Computed values

Cu2SiTe3 [Cc] by HSE06 hybrid DFT → volume 26.2 Å³ per atom
W3MoN4 [Pmn21], (110) surface, 8.1 Å film by HISS → work function 3.86 eV
NaMg$_{2}$InSe$_{4}$ [I$\bar{4}$2m, tetragonal] by HISS → calculated band gap 3.39 eV
YAu$_{2}$Ga$_{2}$ [P4/nmm, tetragonal] by PET-MAD-S 1.6 (machine-learned potential) → bulk modulus 106 GPa
face-centered cubic Co, substitutional hafnium atom, 1 in 27 by r2SCAN+rVV10 → substitution energy 0.44 eV
GdTe$_{3}$, iodine-for-tellurium substitution (6-fold site) in a sheet, 1 in 24 by GGA-PBEsol → density of states within about 0.4 eV of the Fermi level 0.364 states/eV per atom, net spin moment of the cell 55.57 μB, largest spin moment on one atom 6.971 μB
Rb$_{2}$TcBr$_{2}$I$_{4}$(001) [C2/m, monoclinic], 12.6 Å film by HSE06 hybrid DFT → density of states within about 0.2 eV of the Fermi level 0.501 states/eV per atom
SrFe$_{2}$OS$_{2}$ [Pmmn, orthorhombic], gallium-for-iron substitution, 25% Ga by LAK (remark: not the ground state) → density of states within about 0.4 eV of the Fermi level 0.280 states/eV per atom, spin polarisation near the Fermi level -99.99 %, net spin moment of the cell 11 μB, largest spin moment on one atom 3.507 μB
Ti$_{3}$Ni$_{3}$GeSi$_{2}$(10$\bar{1}$0) [P$\bar{6}$2m, hexagonal], 5.3 Å film by HSE06 hybrid DFT → calculated band gap 0.00 eV
LaZn2Al2 [I4/mmm], Ga substituting for Al, 1 in 10 by HSE06 hybrid DFT → density of states within about 0.4 eV of the Fermi level 0.247 states/eV per atom
MgNi$_{2}$Al [Fm$\bar{3}$m, cubic] by GGA-PBEsol → volume 12.5 Å³ per atom
Cs$_{4}$TlBi$_{3}$ [Pmm2, orthorhombic] by r2SCAN+rVV10 → density of states within about 0.4 eV of the Fermi level 0.372 states/eV per atom